At the HSE level, an Y–Al defect pair (Y_Zr–Al_Zr) in HZO (HfZrO4) [Pc] (polar orthorhombic phase, Hf and Zr in alternate (001) planes, charge -1, spin 1/2, about C1 symmetry, nucleus: O with 1 Al at 2.00 Å, 1 Zr at 2.06 Å and 1 Hf at 2.17 Å, 2.3 Å from the atom with the most spin) (remark: this charge is never the stable one) shows an isotropic ¹⁷O hyperfine coupling a of -48.0 MHz, an axial ¹⁷O hyperfine coupling b (A∥ = a + 2b) of -37.7 MHz, a quadrupole coupling eQVzz/h of ¹⁷O of -2.81 MHz, a field-gradient asymmetry η of 0.43, a net spin on the atom (in its Voronoi cell) of 0.226 electrons and a net s spin on the atom (in its PAW sphere) of 0.007 electrons.
At the PBEsol on HSE06 geometries level, Hg substituting for Al (Hg_Al) in α-alumina (charge +2, spin 1/2, about C1 symmetry, nucleus: O with 3 Al at 1.92 to 2.10 Å and 1 Hg at 2.05 Å, 2.69 Å from the atom with the most spin) shows an isotropic ¹⁷O hyperfine coupling a of -7.78 MHz, an axial ¹⁷O hyperfine coupling b (A∥ = a + 2b) of -7.84 MHz, a quadrupole coupling eQVzz/h of ¹⁷O of -7.95 MHz and a net spin on the atom (in its Voronoi cell) of 0.043 electrons.
According to DD-PBE0 on HSE06 geometries, a Nb–C defect pair (Nb_Hf–C_O) in m-hafnium oxide (charge +2, spin 1/2, on the O site with 3 Hf at a mean 2.08 Å, about C1 symmetry, nucleus: O with 3 Hf at 2.05 to 2.11 Å, 2.8 Å from the atom with the most spin) has an isotropic ¹⁷O hyperfine coupling a of -7.39 MHz, an axial ¹⁷O hyperfine coupling b (A∥ = a + 2b) of -2.95 MHz, a quadrupole coupling eQVzz/h of ¹⁷O of -0.77 MHz and a net spin on the atom (in its Voronoi cell) of 0.018 electrons.
According to r²SCAN on HSE06 geometries, Pd substituting for Zr (Pd_Zr) in monoclinic zirconia [P2_1/c] (charge -3, spin 1/2, about C1 symmetry, nucleus: O with 3 Zr at 2.06 to 2.20 Å and 1 Pd at 2.12 Å, 2.12 Å from the atom with the most spin) (remark: in a test radical the isotropic part was over 25% off the all-electron value) has an isotropic ¹⁷O hyperfine coupling a of -36.2 MHz and an axial ¹⁷O hyperfine coupling b (A∥ = a + 2b) of -6.38 MHz.
At the DD-PBE0 on HSE06 geometries level, a Mg–Fe defect pair (Mg_Ga–Fe_Ga) in monoclinic gallium oxide (charge +1, spin 3/2, on the Ga site with 6 O at a mean 2.00 Å and the Ga site with 6 O at a mean 2.00 Å, about C1 symmetry, nucleus: O with 1 Fe at 1.86 Å and 2 Ga at 1.89 to 1.91 Å, 1.86 Å from the atom with the most spin) (remark: the ground state is unsure) shows an isotropic ¹⁷O hyperfine coupling a of -6.89 MHz, an axial ¹⁷O hyperfine coupling b (A∥ = a + 2b) of -4.71 MHz, a quadrupole coupling eQVzz/h of ¹⁷O of 7.24 MHz and a net spin on the atom (in its Voronoi cell) of 0.035 electrons.
According to r²SCAN on HSE06 geometries, Ru substituting for Ge (Ru_Ge) in rutile germanium dioxide (charge 0, spin 1, about D2h symmetry, nucleus: O with 3 Ge at 1.88 to 1.91 Å, 3.93 Å from the atom with the most spin, mean of 8 alike) (remark: in a test radical the isotropic part was over 25% off the all-electron value) has an isotropic ¹⁷O hyperfine coupling a of -1.11 MHz and an axial ¹⁷O hyperfine coupling b (A∥ = a + 2b) of -0.44 MHz.
At the HSE level, Cr substituting for Mg (Cr_Mg) in rock salt magnesium oxide (charge 0, spin 2, about D4h symmetry, nucleus: O with 5 Mg at 2.05 to 2.11 Å and 1 Cr at 2.17 Å, 2.17 Å from the atom with the most spin, mean of 4 alike) shows an isotropic ¹⁷O hyperfine coupling a of -8.65 MHz, an axial ¹⁷O hyperfine coupling b (A∥ = a + 2b) of -0.58 MHz, a quadrupole coupling eQVzz/h of ¹⁷O of -0.27 MHz, a field-gradient asymmetry η of 0.53, a net spin on the atom (in its Voronoi cell) of 0.056 electrons and a net s spin on the atom (in its PAW sphere) of 0.004 electrons.